Relaxed structures from a DFT study of Mn on Ge's site in GeSi3 (P-4m2)

They can include metastable forms and reference structures, such as a clean host or a free molecule. Learned potentials proposed many of the starting structures, and made any amorphous part.

A periodic cell (Ge11MnSi36, charge -2, net moment 3 μB), relaxed in DD-RSH-CAM with forces of up to 0.12 eV/Å left:
48
Lattice="-3.8855 -7.7711 -5.4926 3.8855 -7.7711 5.4926 -7.7711 3.8855 5.4926" pbc="T T T"
Si -1.919 -9.739 -2.688
Si -5.847 -5.83 -2.702
Si -1.909 -5.796 -2.695
Si -1.937 -11.72 -1.428
Si -5.832 -7.777 -1.385
Si -1.914 -7.765 -1.415
Si -5.825 -3.881 -1.381
Si -1.913 -3.845 -1.396
Ge -0.013 -11.79 -0.003
Ge -3.857 -7.763 -0.016
Ge -0.001 -7.784 0.011
Ge -7.769 -3.878 -0.004
Ge -3.861 -3.89 0.008
Si -0.012 -9.788 1.347
Si -3.872 -9.706 1.358
Si -7.787 -5.831 1.397
Si -3.89 -5.844 1.403
Si -0.015 -5.791 1.352
Si -7.78 -1.934 1.396
Si -3.877 -1.939 1.394
Si 0.011 -13.666 1.546
Si 0.011 -1.893 1.535
Si -5.793 -9.735 2.699
Si -1.938 -9.739 2.731
Si 1.894 -5.854 2.704
Si -1.94 -5.839 2.741
Si -5.83 -1.932 2.743
Si -5.845 -5.854 2.75
Si -1.957 -1.956 2.792
Si -5.75 -11.674 3.99
Si 1.875 -7.809 3.972
Si -5.847 -7.818 4.059
Si -1.952 -7.796 4.061
Si -5.843 -3.892 4.066
Si -1.97 -3.914 4.092
Si -5.815 0.019 4.07
Ge 0.004 -7.805 5.432
Ge -3.9 -7.786 5.46
Ge -3.908 -3.92 5.502
Ge 0.005 -3.905 5.477
Ge -3.888 -0.017 5.513
Ge -7.753 0.103 5.501
Si 0.026 -5.877 6.845
Si -3.887 -5.868 6.89
Si -3.897 -1.971 6.895
Si -5.866 -5.864 8.18
Si -1.895 -5.84 8.187
Mn -3.887 -3.888 10.906

A periodic cell (Ge11MnSi36, charge -2, net moment 5 μB), relaxed in DD-RSH-CAM:
48
Lattice="-3.8855 -7.7711 -5.4926 3.8855 -7.7711 5.4926 -7.7711 3.8855 5.4926" pbc="T T T"
Si -1.949 -9.764 -2.728
Si -5.817 -5.809 -2.735
Si -1.941 -5.778 -2.72
Si -1.936 -11.704 -1.41
Si -5.811 -7.782 -1.427
Si -1.923 -7.77 -1.448
Si -5.83 -3.891 -1.379
Si -1.907 -3.86 -1.385
Ge -0.024 -11.695 0.022
Ge -3.854 -7.767 -0.026
Ge -0.012 -7.784 -0.007
Mn -11.647 -3.891 0
Ge -7.78 -3.878 -0.011
Ge -3.865 -3.889 0.001
Ge 0.01 -3.873 0.034
Si -3.877 -9.706 1.37
Si -0.011 -9.745 1.356
Si -7.789 -5.836 1.389
Si -3.888 -5.838 1.399
Si -0.01 -5.833 1.361
Si -7.79 -1.944 1.402
Si -3.873 -1.945 1.394
Si 0.018 -13.563 1.471
Si 0.005 -1.995 1.466
Si -5.799 -9.732 2.715
Si -1.942 -9.733 2.736
Si 1.905 -9.734 2.709
Si 1.906 -5.861 2.715
Si -5.845 -5.848 2.741
Si -1.943 -5.848 2.742
Si -5.827 -1.939 2.735
Si -1.935 -1.988 2.763
Si -5.778 -11.667 4.011
Si 1.925 -7.806 4.001
Si -5.859 -7.8 4.08
Si -1.954 -7.796 4.083
Si -5.836 -3.894 4.073
Si -1.971 -3.913 4.1
Si -5.829 0.004 4.083
Ge 0.024 -7.8 5.432
Ge -3.906 -7.782 5.476
Ge -3.905 -3.921 5.506
Ge -0.003 -3.906 5.488
Ge -3.87 -0.019 5.482
Si -3.89 -5.861 6.904
Si 0.024 -5.874 6.861
Si -3.891 -1.961 6.893
Si -1.899 -5.836 8.207
